{"formula": "chalcopyrite CuInS2", "sg": "I-42d", "case": "at 300 K", "xc": "r²SCAN", "median mean free path of heat-carrying phonons [nm]": 230, "median vg (heat carriers) [km s⁻¹]": 2.4, "median phonon scattering time for heat-carrying modes [ps]": 79}
{"formula": "orthorhombic MoO3", "sg": "Pna2_1", "case": "at 300 K", "xc": "r²SCAN", "a-axis phonon thermal conductivity κph [W/(m·K)]": 4.0, "κph ∥ b [W/(m·K)]": 3.5, "κ_lat (c axis) [W/(m·K)]": 7.3}